Relaxed structures from a DFT study of an O vacancy near the interface of SiO2 on the polar faces of 4H-SiC

They can include metastable forms and reference structures, such as a clean host or a free molecule. Learned potentials proposed many of the starting structures, and made any amorphous part.

A reaction's end (C91H11NO62Si120), relaxed in r2SCAN:
285
Lattice="11.0972 0 0 -0.4268 11.089 0 -0.8096 0.6209 25.9901" pbc="T T T"
C 4.055 4.627 0.501
C 4.933 1.627 0.646
C 3.163 7.622 0.624
C 7.957 1.042 0.736
C 0.973 5.297 0.723
C 6.137 6.855 0.735
C 8.273 9.035 0.697
C 10.849 0.114 0.76
C 1.883 2.379 0.756
C 10.011 3.051 0.779
C 7.027 3.889 0.781
C 9.183 6.068 0.798
C 0.178 8.291 0.798
C 5.298 9.811 0.786
C 2.316 10.559 0.753
Si 3.624 2.891 1.228
Si 2.751 5.849 1.169
Si 6.593 2.173 1.349
Si 5.728 5.121 1.307
Si 7.85 7.325 1.341
Si 4.865 8.085 1.343
Si 1.89 8.818 1.338
Si 7.03 10.321 1.266
Si 1.456 0.659 1.375
Si 0.603 3.577 1.379
Si 8.734 4.319 1.381
Si -0.228 6.585 1.426
Si 9.976 9.502 1.372
Si 4.031 11.04 1.361
Si 9.63 1.365 1.491
C 2.747 5.845 3.125
C 6.59 2.152 3.237
C 3.616 2.898 3.16
C 5.721 5.109 3.203
C 7.873 7.32 3.228
C 4.87 8.075 3.224
C 1.9 8.808 3.229
C 7.029 10.314 3.19
C 4.029 11.037 3.242
C 1.464 0.67 3.257
C 9.598 1.391 3.327
C 0.615 3.611 3.259
C 8.732 4.36 3.257
C -0.224 6.574 3.282
C 9.996 9.524 3.256
Si 5.304 3.386 3.845
Si 2.337 4.127 3.818
Si 4.443 6.343 3.827
Si 1.492 7.075 3.848
Si 6.588 8.574 3.834
Si 6.166 0.431 3.861
Si 3.18 1.181 3.855
Si 0.206 1.898 3.917
Si 8.294 2.636 3.887
Si 10.441 4.847 3.887
Si 7.434 5.597 3.852
Si 9.578 7.807 3.884
Si 3.6 9.311 3.867
Si 0.613 10.029 3.877
Si 8.721 10.754 3.896
C 5.307 3.385 5.747
C 2.338 4.131 5.733
C 7.437 5.602 5.746
C 4.448 6.349 5.731
C 1.488 7.08 5.746
C 6.585 8.572 5.736
C 6.164 0.423 5.755
C 3.178 1.179 5.76
C 0.195 1.903 5.794
C 8.291 2.639 5.77
C 10.437 4.856 5.768
C 9.579 7.814 5.769
C 3.6 9.311 5.762
C 0.615 10.036 5.774
C 8.718 10.762 5.779
Si 1.475 0.675 6.404
Si 9.573 1.403 6.388
Si 6.58 2.144 6.38
Si 3.606 2.899 6.388
Si 0.634 3.635 6.381
Si 8.722 4.368 6.373
Si 5.724 5.117 6.363
Si 2.756 5.851 6.383
Si -0.222 6.585 6.371
Si 7.859 7.335 6.364
Si 4.879 8.075 6.372
Si 1.901 8.805 6.391
Si 10.004 9.539 6.4
Si 7.009 10.285 6.397
Si 4.03 11.033 6.392
C 5.72 5.123 8.248
C -0.22 6.594 8.249
C 7.855 7.346 8.242
C 1.472 0.682 8.295
C 9.57 1.404 8.263
C 6.575 2.139 8.265
C 3.607 2.897 8.289
C 0.637 3.64 8.261
C 8.724 4.37 8.253
C 2.752 5.853 8.282
C 4.88 8.077 8.27
C 1.899 8.809 8.283
C 10.003 9.548 8.287
C 7.007 10.293 8.291
C 4.028 11.033 8.291
Si 6.986 3.87 8.844
Si 9.155 6.128 8.832
Si 7.867 0.93 8.923
Si 4.876 1.664 8.945
Si 1.903 2.414 8.929
Si 10.032 3.12 8.856
Si 4.027 4.621 8.921
Si 1.046 5.359 8.914
Si 6.157 6.844 8.893
Si 3.181 7.579 8.92
Si 0.19 8.314 8.905
Si 8.287 9.061 8.912
Si 5.302 9.798 8.928
Si 2.324 10.536 8.921
Si -0.671 11.279 8.914
C 10.043 3.113 10.719
C 6.976 3.863 10.697
C 9.152 6.137 10.682
C 7.869 0.94 10.838
C 1.9 2.425 10.837
C 4.03 4.625 10.83
C 1.043 5.359 10.825
C 6.157 6.846 10.791
C 3.184 7.584 10.827
C 0.183 8.312 10.797
C 8.282 9.066 10.812
C 5.301 9.802 10.835
C 2.318 10.54 10.811
C -0.676 11.292 10.807
C 4.873 1.666 10.876
Si 8.723 4.371 11.113
Si 1.465 0.692 11.42
Si 5.763 5.109 11.398
Si -0.267 6.578 11.404
Si 7.871 7.318 11.399
Si 1.886 8.815 11.426
Si 10.004 9.561 11.406
Si 9.579 1.444 11.462
Si 6.597 2.18 11.467
Si 3.594 2.916 11.507
Si 0.596 3.639 11.465
Si 2.756 5.86 11.461
Si 4.893 8.078 11.469
Si 7.004 10.303 11.465
Si 4.012 11.015 11.491
C 8.729 4.358 12.838
C 1.468 0.697 13.281
C 5.806 5.101 13.28
C -0.296 6.552 13.305
C 7.888 7.293 13.297
C 1.866 8.813 13.301
C 10.004 9.58 13.276
C 9.575 1.475 13.442
C 6.609 2.198 13.405
C 0.558 3.646 13.422
C 2.775 5.877 13.369
C 4.91 8.077 13.41
C 6.997 10.312 13.367
C 4.004 10.998 13.414
C 3.577 2.937 13.471
Si 7.628 5.46 13.811
Si 8.345 2.9 13.899
Si 10.186 4.813 13.864
Si 4.546 6.323 13.925
Si 1.409 7.089 13.904
Si 9.587 7.834 13.854
Si 0.607 10.063 13.897
Si 8.718 10.803 13.943
Si 6.134 0.464 14.019
Si 3.154 1.167 13.978
Si 0.216 1.895 14.004
Si 5.339 3.437 13.978
Si 2.245 4.21 14.049
Si 6.65 8.55 13.982
Si 3.544 9.232 14.039
C 8.71 4.43 15.163
H 1.244 7.159 15.35
O 9.534 7.966 15.485
O 0.669 10.231 15.545
O 5.909 0.549 15.635
O 2.955 1.058 15.62
O 5.495 3.658 15.615
O 4.798 6.21 15.554
O 6.983 8.591 15.617
O 8.735 10.547 15.575
O 0.422 1.679 15.667
O 2.019 4.475 15.671
O 3.317 8.947 15.656
Si 8.488 9.035 16.133
Si 1.521 0.565 16.232
H 8.691 4.47 16.248
Si 5.207 4.972 16.525
H 10.367 1.71 17.077
Si 2.41 5.136 17.105
O 2.393 6.754 17.099
Si 3.069 8.232 17.106
Si 6.054 0.849 17.226
O 7.393 1.768 17.329
O 3.912 4.638 17.427
O 6.318 5.33 17.638
O 8.776 8.978 17.696
O 1.657 0.43 17.831
O 4.538 8.104 17.762
O 9.97 1.451 17.921
O 5.895 10.44 17.868
O 2.123 9.126 18.071
O 1.543 4.532 18.327
Si 8.582 2.113 18.369
O 8.749 3.736 18.45
O 8.955 6.454 18.646
Si 5.53 9.042 18.61
Si 4.708 2.108 18.886
Si 8.412 7.966 18.894
Si 1.487 10.337 18.939
O 6.796 8.106 19.005
O 3.142 2.56 19.127
O 5.624 3.388 19.248
Si 5.959 4.966 19.222
Si 8.766 5.031 19.425
Si 2.01 3.618 19.603
O 0.074 10.01 19.63
O 8.163 1.435 19.779
H 4.894 5.8 19.77
O 4.776 9.437 19.98
O 5.072 1.046 20.056
O 7.302 5.166 20.114
O 0.665 2.891 20.162
O 9.11 8.525 20.228
O 2.5 10.698 20.17
O 9.917 4.795 20.529
Si 4.071 10.744 20.613
O 2.528 4.581 20.841
Si -0.983 9.66 20.797
H 7.025 9.254 20.994
Si -0.412 3.532 21.214
Si 8.697 1.148 21.274
O 9.251 10.938 21.283
O 9.617 2.429 21.676
O 1.104 6.654 21.713
O -0.2 8.979 22.043
N 6.916 9.035 21.972
Si 1.72 5.2 22.121
H 7.559 8.271 22.145
H 5.987 8.641 22.054
O 7.389 1.004 22.238
O 4.533 10.741 22.161
O 0.48 4.17 22.429
Si 0.241 7.589 22.721
Si 5.665 11.517 23.053
O 10.006 6.753 23.172
O 2.57 5.478 23.472
O 5.237 1.555 23.823
O 1.178 7.877 24.016
O 8.842 4.457 24.093
O 4.141 3.688 24.235
O 9.761 2.032 24.309
O 5.082 5.987 24.331
O 3.95 8.188 24.277
O 2.373 10.104 24.325
O 8.709 10.381 24.337
O 6.136 10.647 24.323
O 0 11.246 24.329
O 2.637 1.575 24.363
O 6.684 8.202 24.399
Si 9.621 5.862 24.463
Si 3.687 5.158 24.606
Si 4.097 2.186 24.746
Si 2.445 8.553 24.763
Si 7.311 9.673 24.822
Si 5.305 7.498 24.876
Si 1.501 11.318 24.899
Si 9.631 11.629 24.885
Si 8.796 3.12 25.041
O 7.442 2.143 25.327
O -0.065 5.647 25.279
O 8.599 6.768 25.343
H 0.992 3.011 25.65
H 6.242 4.497 25.676
H -0.652 8.867 25.692
H 4.457 10.441 25.683

A reaction's end (C91H11NO62Si120), relaxed in r2SCAN:
285
Lattice="11.0972 0 0 -0.4268 11.089 0 -0.8096 0.6209 25.9901" pbc="T T T"
C 4.059 4.639 0.509
C 4.933 1.641 0.632
C 3.171 7.631 0.626
C 7.964 1.045 0.726
C 0.968 5.309 0.724
C 6.154 6.865 0.692
C 8.266 9.038 0.672
C 10.852 0.115 0.76
C 1.886 2.386 0.753
C 10.013 3.06 0.785
C 7.034 3.894 0.769
C 9.177 6.073 0.82
C 0.18 8.293 0.796
C 5.308 9.821 0.767
C 2.319 10.564 0.75
Si 3.627 2.901 1.227
Si 2.753 5.858 1.167
Si 6.597 2.178 1.334
Si 5.738 5.132 1.288
Si 7.849 7.33 1.339
Si 4.879 8.09 1.324
Si 1.894 8.822 1.336
Si 7.035 10.326 1.263
Si 4.036 11.048 1.347
Si 1.461 0.664 1.372
Si 0.607 3.584 1.377
Si 8.736 4.322 1.39
Si -0.228 6.59 1.432
Si 9.977 9.503 1.361
Si 9.635 1.369 1.488
C 2.753 5.843 3.122
C 6.598 2.15 3.225
C 3.623 2.897 3.157
C 5.732 5.111 3.189
C 7.876 7.323 3.225
C 4.881 8.073 3.209
C 1.907 8.805 3.225
C 9.999 9.52 3.248
C 7.037 10.312 3.184
C 4.039 11.036 3.23
C 1.472 0.668 3.254
C 9.605 1.388 3.324
C 0.623 3.609 3.257
C 8.737 4.355 3.261
C -0.22 6.572 3.285
Si 3.189 1.177 3.849
Si 5.314 3.385 3.835
Si 2.345 4.124 3.815
Si 7.441 5.595 3.848
Si 4.452 6.341 3.816
Si 1.5 7.072 3.846
Si 6.594 8.571 3.83
Si 6.174 0.429 3.852
Si 0.214 1.894 3.914
Si 8.301 2.631 3.884
Si 10.449 4.843 3.886
Si 9.583 7.804 3.881
Si 3.61 9.307 3.856
Si 0.62 10.025 3.871
Si 8.729 10.75 3.89
C 6.176 0.413 5.747
C 5.32 3.376 5.738
C 2.35 4.12 5.729
C 7.448 5.592 5.741
C 4.46 6.339 5.723
C 1.5 7.069 5.743
C 6.596 8.562 5.731
C 3.191 1.168 5.754
C 0.207 1.892 5.79
C 8.303 2.626 5.766
C 10.449 4.844 5.766
C 9.59 7.803 5.765
C 3.614 9.3 5.753
C 0.627 10.025 5.768
C 8.73 10.75 5.773
Si 1.489 0.663 6.399
Si 9.585 1.39 6.383
Si 6.592 2.132 6.375
Si 3.62 2.887 6.382
Si 0.647 3.623 6.377
Si 8.734 4.356 6.368
Si 5.736 5.106 6.356
Si 2.77 5.839 6.377
Si -0.21 6.573 6.366
Si 7.871 7.323 6.359
Si 4.891 8.063 6.366
Si 1.914 8.794 6.384
Si 10.017 9.527 6.394
Si 7.022 10.274 6.391
Si 4.045 11.022 6.386
C 8.74 4.35 8.247
C 5.735 5.104 8.242
C -0.203 6.574 8.243
C 7.871 7.325 8.236
C 1.49 0.662 8.291
C 9.586 1.383 8.257
C 6.591 2.12 8.261
C 3.623 2.878 8.284
C 0.653 3.62 8.257
C 2.769 5.834 8.276
C 4.896 8.058 8.264
C 1.918 8.791 8.277
C 10.021 9.528 8.279
C 7.024 10.274 8.285
C 4.046 11.015 8.285
Si 7.002 3.852 8.838
Si 9.172 6.106 8.826
Si 7.884 0.91 8.917
Si 4.893 1.645 8.942
Si 1.92 2.393 8.924
Si 10.048 3.098 8.851
Si 4.043 4.601 8.918
Si 1.063 5.338 8.908
Si 6.173 6.824 8.887
Si 3.199 7.557 8.914
Si 0.209 8.293 8.897
Si 8.306 9.039 8.902
Si 5.32 9.778 8.922
Si 2.346 10.516 8.917
Si -0.653 11.258 8.908
C 10.061 3.081 10.713
C 6.995 3.84 10.691
C 9.174 6.107 10.675
C 7.889 0.912 10.832
C 1.92 2.397 10.832
C 4.048 4.598 10.829
C 1.063 5.329 10.818
C 6.177 6.82 10.786
C 3.206 7.554 10.82
C 0.208 8.283 10.787
C 8.308 9.034 10.798
C 5.325 9.774 10.83
C 2.349 10.514 10.809
C -0.654 11.261 10.802
C 4.892 1.643 10.877
Si 8.743 4.342 11.108
Si 1.489 0.662 11.411
Si 5.782 5.083 11.395
Si -0.244 6.548 11.396
Si 7.894 7.287 11.389
Si 1.912 8.787 11.416
Si 10.027 9.526 11.396
Si 7.035 10.267 11.449
Si 9.6 1.41 11.46
Si 6.619 2.157 11.458
Si 3.609 2.892 11.51
Si 0.614 3.608 11.456
Si 2.773 5.831 11.459
Si 4.913 8.05 11.465
Si 4.046 10.989 11.495
C 8.75 4.322 12.833
C 1.499 0.657 13.267
C 5.824 5.072 13.278
C -0.268 6.513 13.295
C 7.914 7.254 13.285
C 1.897 8.782 13.285
C 10.035 9.531 13.265
C 7.041 10.261 13.342
C 9.599 1.427 13.447
C 6.635 2.172 13.393
C 0.57 3.604 13.406
C 2.79 5.843 13.37
C 4.93 8.044 13.407
C 4.059 10.971 13.437
C 3.587 2.91 13.486
Si 7.648 5.423 13.807
Si 9.613 7.786 13.849
Si 8.376 2.864 13.895
Si 10.209 4.777 13.856
Si 4.559 6.292 13.924
Si 1.433 7.063 13.9
Si 0.635 10.021 13.878
Si 8.755 10.741 13.944
Si 6.218 0.426 13.996
Si 3.185 1.127 13.974
Si 0.245 1.85 13.992
Si 5.356 3.406 13.971
Si 6.675 8.504 13.969
Si 3.567 9.202 14.041
Si 2.233 4.186 14.064
C 8.734 4.398 15.158
H 1.262 7.153 15.344
O 9.557 7.874 15.485
O 0.679 10.169 15.524
O 6.245 0.504 15.634
O 2.994 0.96 15.602
O 0.477 1.623 15.647
O 5.516 3.64 15.607
O 4.79 6.185 15.557
O 6.999 8.517 15.606
O 3.301 8.923 15.648
O 8.77 10.431 15.566
O 1.89 4.489 15.668
Si 8.507 8.928 16.143
Si 1.56 0.488 16.219
H 8.721 4.446 16.245
Si 5.122 4.929 16.523
Si 6.798 0.701 17.128
O 8.279 1.392 17.116
H -0.281 1.976 17.132
Si 2.311 5.115 17.122
O 2.427 6.73 17.103
Si 3.055 8.229 17.113
O 3.797 4.545 17.347
H 6.231 2.83 17.449
H 3.7 1.986 17.629
O 6.164 5.206 17.716
O 4.54 8.227 17.744
O 8.753 8.884 17.715
O 1.223 11.433 17.813
O 6.207 10.384 17.904
N 6.016 2.005 18.002
O -0.514 2.035 18.075
O 2.04 9.047 18.071
Si 9.023 2.178 18.35
O 1.458 4.574 18.379
O 8.649 3.764 18.525
Si 5.573 9.068 18.642
O 8.833 6.44 18.77
H 6.569 2.095 18.853
Si 1.413 10.264 18.944
Si 4.238 2.285 18.954
Si 8.346 7.966 18.982
O 6.738 8.044 19.074
Si 5.652 5.068 19.313
Si 8.531 5.039 19.538
O 2.72 2.51 19.632
O 4.96 3.65 19.567
O -0.038 10.004 19.604
O 8.433 1.444 19.685
H 4.764 6.164 19.689
Si 1.726 3.727 19.771
O 4.805 1.065 19.899
O 4.808 9.54 19.964
O 7.039 5.115 20.152
O 2.393 10.54 20.212
O 0.312 3.159 20.312
O 8.983 8.608 20.311
Si 3.965 10.775 20.567
O 9.546 4.918 20.785
Si 10.046 9.71 20.829
O 2.299 4.73 20.944
Si 8.684 1.196 21.27
Si -0.687 3.719 21.439
O 9.251 11.013 21.371
O 9.404 2.526 21.846
O 1.002 6.778 21.798
O 7.273 0.964 22.056
O -0.259 9.086 22.09
O 4.436 10.825 22.117
Si 1.56 5.32 22.244
O 0.269 4.354 22.609
Si 0.148 7.71 22.797
Si 5.585 11.571 22.986
O 9.916 6.872 23.237
O 2.471 5.562 23.565
O 5.24 1.607 23.831
O 8.825 4.476 24.101
O 1.097 7.98 24.087
O 4.061 3.717 24.204
O 6.152 10.648 24.176
O 9.806 2.06 24.343
O 5.062 5.992 24.308
O 3.924 8.183 24.261
O 6.665 8.253 24.272
O 2.412 10.133 24.337
O 8.693 10.411 24.322
O 0.001 11.229 24.333
O 2.62 1.589 24.357
Si 9.575 5.899 24.475
Si 3.653 5.193 24.612
Si 4.07 2.222 24.733
Si 5.311 7.515 24.813
Si 2.437 8.577 24.77
Si 7.293 9.696 24.796
Si 1.503 11.325 24.896
Si 9.639 11.638 24.887
Si 8.808 3.137 25.047
O 7.466 2.136 25.316
O -0.107 5.684 25.285
O 8.521 6.763 25.363
H 0.995 3.017 25.648
H 6.259 4.508 25.664
H -0.646 8.862 25.691
H 4.471 10.453 25.663

A reaction's end (C91H11NO62Si120), relaxed in HSE06:
285
Lattice="11.0972 0 0 -0.4268 11.089 0 -0.8096 0.6209 25.9901" pbc="T T T"
C 4.05 4.64 0.501
C 3.165 7.636 0.621
C 4.925 1.629 0.659
C 1.864 2.393 0.745
C 9.944 3.064 0.703
C 6.15 6.86 0.719
C 8.256 9.042 0.708
C 10.833 0.134 0.752
C 7.93 1.012 0.795
C 7.01 3.887 0.811
C 1.003 5.341 0.771
C 9.197 6.066 0.792
C 0.172 8.303 0.805
C 5.297 9.819 0.798
C 2.3 10.578 0.762
Si 3.607 2.902 1.23
Si 2.762 5.87 1.213
Si 0.558 3.592 1.331
Si 5.722 5.13 1.312
Si 7.859 7.323 1.341
Si 4.869 8.09 1.342
Si 1.885 8.832 1.339
Si 7.019 10.323 1.318
Si 1.434 0.677 1.376
Si 6.584 2.166 1.389
Si 8.729 4.321 1.383
Si 9.969 9.521 1.371
Si 4.019 11.043 1.371
Si 9.611 1.395 1.465
Si -0.228 6.601 1.455
C 2.754 5.86 3.147
C 3.604 2.908 3.157
C 0.594 3.624 3.231
C 5.712 5.121 3.207
C 7.869 7.325 3.229
C 4.867 8.08 3.225
C 1.894 8.817 3.229
C 7.018 10.313 3.219
C 4.02 11.044 3.247
C 1.452 0.683 3.256
C 9.59 1.407 3.317
C 6.572 2.161 3.263
C 8.72 4.367 3.26
C -0.235 6.588 3.301
C 9.986 9.537 3.254
Si 2.319 4.136 3.807
Si 4.441 6.353 3.839
Si 6.582 8.576 3.842
Si 6.154 0.435 3.873
Si 3.167 1.189 3.852
Si 0.191 1.913 3.907
Si 8.287 2.643 3.888
Si 5.29 3.397 3.851
Si 10.428 4.855 3.884
Si 7.427 5.603 3.852
Si 1.486 7.086 3.854
Si 9.568 7.82 3.888
Si 3.593 9.316 3.867
Si 0.604 10.04 3.874
Si 8.715 10.771 3.893
C 5.293 3.394 5.748
C 2.324 4.137 5.723
C 7.427 5.608 5.744
C 4.441 6.357 5.736
C 1.479 7.088 5.746
C 6.576 8.574 5.739
C 6.152 0.427 5.761
C 3.168 1.185 5.755
C 0.185 1.913 5.785
C 8.281 2.644 5.769
C 10.427 4.862 5.764
C 9.568 7.823 5.769
C 3.592 9.315 5.76
C 0.606 10.043 5.769
C 8.71 10.771 5.775
Si 1.464 0.683 6.394
Si 9.564 1.41 6.38
Si 6.569 2.15 6.375
Si 3.593 2.906 6.381
Si 0.623 3.642 6.373
Si 8.713 4.373 6.368
Si 5.715 5.124 6.361
Si 2.746 5.855 6.376
Si -0.232 6.592 6.364
Si 7.85 7.34 6.362
Si 4.87 8.08 6.372
Si 1.891 8.812 6.385
Si 9.994 9.547 6.394
Si 7.001 10.29 6.393
Si 4.019 11.039 6.389
C 8.714 4.372 8.246
C 5.711 5.127 8.242
C -0.229 6.597 8.24
C 7.845 7.349 8.237
C 1.461 0.686 8.285
C 9.56 1.406 8.253
C 6.564 2.141 8.258
C 3.595 2.9 8.28
C 0.628 3.643 8.251
C 2.742 5.856 8.273
C 4.87 8.081 8.265
C 1.889 8.813 8.275
C 9.993 9.552 8.28
C 6.997 10.296 8.285
C 4.017 11.036 8.284
Si 10.023 3.121 8.842
Si 6.975 3.872 8.832
Si 9.145 6.131 8.819
Si 7.857 0.933 8.913
Si 4.865 1.667 8.935
Si 1.892 2.417 8.917
Si 4.017 4.623 8.91
Si 1.035 5.362 8.902
Si 6.147 6.847 8.885
Si 3.171 7.581 8.909
Si 0.179 8.317 8.894
Si 8.277 9.064 8.903
Si 5.292 9.801 8.919
Si 2.314 10.539 8.909
Si -0.681 11.283 8.902
C 10.034 3.109 10.703
C 6.964 3.861 10.682
C 9.142 6.138 10.666
C 7.859 0.939 10.826
C 1.89 2.426 10.822
C 4.02 4.625 10.815
C 1.033 5.359 10.811
C 6.147 6.846 10.78
C 3.174 7.584 10.813
C 0.172 8.312 10.783
C 8.271 9.066 10.8
C 5.29 9.803 10.824
C 2.308 10.541 10.797
C -0.687 11.292 10.794
C 4.862 1.666 10.863
Si 8.713 4.37 11.084
Si 1.454 0.693 11.399
Si 9.568 1.442 11.449
Si 0.585 3.638 11.446
Si 5.753 5.108 11.38
Si 2.746 5.86 11.443
Si -0.278 6.577 11.386
Si 7.862 7.317 11.382
Si 1.876 8.815 11.407
Si 9.992 9.56 11.389
Si 6.586 2.178 11.452
Si 3.584 2.917 11.489
Si 4.882 8.078 11.454
Si 6.994 10.303 11.451
Si 4.002 11.014 11.476
C 8.718 4.353 12.807
C 1.456 0.696 13.258
C 5.799 5.098 13.26
C 2.767 5.875 13.347
C -0.307 6.547 13.285
C 7.879 7.287 13.277
C 1.855 8.81 13.279
C 9.993 9.576 13.258
C 9.562 1.469 13.425
C 6.598 2.194 13.389
C 3.566 2.936 13.448
C 0.546 3.644 13.398
C 4.899 8.074 13.392
C 6.986 10.309 13.352
C 3.993 10.994 13.399
Si 10.174 4.809 13.833
Si 7.62 5.454 13.782
Si 9.576 7.83 13.835
Si 8.335 2.898 13.869
Si 4.538 6.318 13.905
Si 1.399 7.085 13.879
Si 0.597 10.061 13.869
Si 8.706 10.793 13.93
Si 6.122 0.46 14.006
Si 3.141 1.165 13.952
Si 0.204 1.892 13.978
Si 5.328 3.434 13.954
Si 2.234 4.208 14.021
Si 6.641 8.544 13.958
Si 3.531 9.227 14.018
C 8.702 4.425 15.123
H 1.235 7.153 15.325
O 4.795 6.199 15.533
O 9.521 7.955 15.466
O 0.658 10.231 15.513
O 5.898 0.539 15.624
O 2.939 1.059 15.591
O 0.409 1.676 15.639
O 5.479 3.652 15.589
O 2.006 4.472 15.641
O 6.971 8.575 15.59
O 3.301 8.936 15.633
O 8.721 10.522 15.559
Si 8.47 9.011 16.117
Si 1.508 0.562 16.196
H 8.687 4.465 16.208
Si 5.19 4.96 16.502
H 10.351 1.73 17.026
Si 2.394 5.132 17.073
O 2.379 6.745 17.065
Si 3.044 8.227 17.081
Si 6.031 0.833 17.215
O 7.362 1.76 17.324
O 3.893 4.631 17.4
O 6.293 5.291 17.631
O 8.725 8.938 17.685
O 4.501 8.118 17.758
O 1.22 11.505 17.793
O 9.952 1.471 17.866
O 5.856 10.433 17.875
O 2.071 9.102 18.033
Si 8.567 2.11 18.336
O 1.525 4.531 18.293
O 8.726 3.732 18.442
Si 5.497 9.036 18.622
O 8.899 6.453 18.687
Si 4.663 2.078 18.863
Si 8.355 7.968 18.917
Si 1.439 10.315 18.895
O 6.747 8.09 19.021
O 3.098 2.537 19.072
O 5.572 3.354 19.248
Si 5.917 4.927 19.206
Si 8.725 5.017 19.429
Si 1.983 3.605 19.559
O 0.003 10.017 19.55
O 8.172 1.407 19.741
H 4.862 5.773 19.756
O 4.99 1.021 20.046
O 4.747 9.415 19.992
O 0.628 2.894 20.114
O 7.255 5.099 20.12
O 2.444 10.647 20.142
O 9.036 8.547 20.249
O 9.868 4.781 20.539
Si 4.011 10.707 20.593
O 2.534 4.549 20.795
Si 10.095 9.651 20.758
Si 8.686 1.115 21.235
Si -0.428 3.523 21.191
O 9.241 10.921 21.295
O 9.57 2.428 21.638
O 1.141 6.629 21.681
O -0.12 8.994 21.941
Si 1.74 5.17 22.082
O 4.482 10.712 22.142
O 7.338 0.932 22.161
O 0.506 4.139 22.374
H 7.69 3.599 22.634
Si 0.327 7.632 22.665
Si 5.611 11.482 23.013
O 10.094 6.88 23.207
O 2.598 5.405 23.438
H 6.439 2.965 23.528
N 7.238 3.593 23.543
H 6.88 4.537 23.672
O 5.213 1.541 23.795
O 1.305 7.94 23.908
O 9.345 4.489 24.091
O 9.562 1.974 24.242
O 6.152 10.586 24.22
O 4.232 3.697 24.279
O 5.081 6.01 24.308
O 6.721 8.208 24.33
O 3.995 8.251 24.291
O -0.022 11.329 24.334
O 2.628 1.618 24.373
O 2.382 10.164 24.361
O 8.719 10.344 24.354
Si 9.795 5.958 24.495
Si 3.693 5.161 24.608
Si 4.092 2.188 24.772
Si 2.487 8.604 24.762
Si 7.318 9.666 24.844
Si 8.609 3.17 24.861
Si 5.335 7.524 24.852
Si 1.476 11.362 24.913
Si 9.582 11.655 24.879
O 0.099 5.924 25.327
O 8.609 6.692 25.349
O 7.349 2.045 25.425
H 0.982 3.007 25.64
H 6.201 4.482 25.712
H -0.662 8.872 25.701
H 4.477 10.455 25.696
